compound; symmetry; case; functional; remark; result
NiAl (CsCl prototype), Σ3 (111)[1-10] symmetric tilt grain boundary, Ru on Al site; -; 1 solute atom per 0.57 nm²; DFT-PBEsol; not checked against measurements; min E_seg vs. substitutional solute in bulk NiAl (E_seg < 0: segregation favored) -0.54 eV
dissociation of adsorbed CH3NH2 into adsorbed CH3NH and H on Si/Ti-terminated C54 TiSi2(131) (a < b < c setting); -; -; rev-vdW-DF2; not checked against measurements; reaction energy with each species adsorbed separately 0.11 eV
pair of neutral Se and Rh atoms in vacuum; -; most stable electronic state found within the spin-unrestricted approach; scalar-relativistic LDA; unlike r2SCAN's; "number of spin-up minus spin-down electrons with the atoms 1.3 Å apart 1; number of spin-up minus spin-down electrons with the atoms 1.4 Å apart 1"
wurtzite AlN with Lu on 25% of the cation sites; -; stress-free, one quasi-random Al36Lu12N48 cell, single domain; DFT-PBEsol; the same calculation in r2SCAN+rVV10 missed its lab check; "piezoelectric tensor component d33 14.9 pm/V; piezoelectric tensor component d31 -6.0 pm/V; piezoelectric tensor component d15 -3.6 pm/V; d33,f (clamped film, along c) 8.76 pm/V"
amorphous indium zinc oxide with an atomic In:Zn ratio of 1:3; -; "O atom (bonded to 2 In and 2 Zn; 3.87 Å from the defect) at interstitial H (charge +1; as a hydroxyl; nearest metals Zn at 2.3 Å, Zn at 2.3 Å, Zn at 2.5 Å, Zn at 2.5 Å and In at 2.6 Å)"; DFT-r2SCAN; "not checked against measurements; a learned potential made the glass; without the cell's charged background, about 0.2 eV higher per unit of positive charge; with the core hole its sign may differ"; "initial-state O 1s binding energy relative to the average for oxygen in the defect-free film 0.13 eV; initial-state O 1s core-level binding energy shift relative to the same atom in the defect-free structure 0.04 eV"
3C-SiC (F-43m) with Ga on 3.12% of the Si sites (1.5×10²¹ cm⁻³); -; periodic array of neutral dopants, at the undoped r2SCAN lattice, no spin-orbit coupling; HSE06 on r²SCAN geometries; not checked against measurements; "number of delocalised holes introduced per dopant 1; calculated forbidden energy gap of the dopant-free host 2.223 eV"
rutile GeO2; P42/mnm; vacancy of Ge, charge -1, spin 1/2, about Cs symmetry, nucleus: O with 1 O at 1.33 Å and 2 Ge at 1.93 to 2.03 Å, 1.33 Å from the atom with the most spin; DFT-HSE06; the state is in doubt; "isotropic part of the ¹⁷O hyperfine tensor -18.9 MHz; ¹⁷O dipolar hyperfine coupling T (A∥ = a_iso + 2T) -30.4 MHz; C_Q(¹⁷O) -12.7 MHz; EFG asymmetry parameter η 0.60; Voronoi spin population of the atom 0.152 electrons; s-orbital spin population in the atom's PAW sphere 0.003 electrons"
amorphous InGaZnO4 (cooled at 3 K/ps); -; "In atom (bonded to 5 O; to 6 O without the defect; 2.36 Å from the defect) at an O vacancy (charge 0; the missing O was bonded to 2 In and 1 Ga; nearest metals Ga at 1.6 Å, In at 1.8 Å, In at 2.4 Å, Ga at 3.3 Å and Zn at 3.4 Å)"; LAK on r²SCAN geometries; "such values missed their lab check, which had only other elements; a learned potential made the glass"; ¹¹⁵In C_Q -334 MHz